At the r²SCAN+rVV10 level, a lone H2 molecule on pristine, unsupported monolayer 1H-MoS2 (remark: r2SCAN+rVV10 missed its lab check on the few such cases measured; assumes that the spin changes freely; the gas bonds to the opening on its way, and may stay there; the molecule splits and forms again on the way) shows a ΔE‡ for passage through the sheet from the physisorption well of 4.35 eV.
At the rev-vdW-DF2 on r²SCAN+rVV10 geometries level, a single NO molecule on suspended graphene with one H-terminated nanopore (one six-atom ring missing, one H on each of 6 rim atoms) (remark: r2SCAN+rVV10 missed its lab check on the few such cases measured; a lower site may be missing; partly strain, at r2SCAN+rVV10's lattice constant) shows a ΔE‡ for passage through the sheet from the physisorption well of 1.39 eV.